Calculated properties

* NpN (neptunium nitride) (Fm-3m), yttrium on the neptunium site, 1-in-16 replacement: PBEsol energy of substitution -1.32 eV
* Cd2SnPbP4 (cadmium tin lead phosphide) (I-4): r2SCAN ΔH_f -0.08 eV atom⁻¹